{"formula": "the gas-phase reaction InH2I → InH + HI", "xc": "ωB97M(2)//PBE0-D3(BJ)", "remark": "not checked against measurements", "molar enthalpy of reaction, Δ_rH_m, at 298 K [kJ/mol]": 152.7}
{"formula": "gas-phase reaction HfCl3(NHtBu) → HfCl3(NH2) + Me2C=CH2", "xc": "r2SCAN-D4//PBE0-D3(BJ)", "remark": "not checked against measurements", "molar enthalpy of reaction, Δ_rH_m, at 298 K [kJ/mol]": 73.7}